First-principles data

SnO2 in P6222 by TPSS (remark: doubtful) → hole mass (harmonic mean over directions) 6.641 m_e
GaB7N8 in Imm2, orthorhombic, under 1.5 GPa by r2SCAN+D4 → hole mass (harmonic mean over directions) 0.789 m_e